Computed values

Q: What does r2SCAN meta-GGA give for La4CoIn3 (space group P4/mmm)?
A: The number of electrons in occupied 5d states per La atom is 2.2, the centroid of the occupied La 5d PDOS (E_F = 0) is -1.72 eV, the number of electrons in occupied 4f states per La atom is 0.2, the centroid of the occupied La 4f PDOS (E_F = 0) is -1.04 eV, the number of electrons in occupied 3d states per Co atom is 7.7 and the centroid of the occupied Co 3d PDOS (E_F = 0) is -2.03 eV.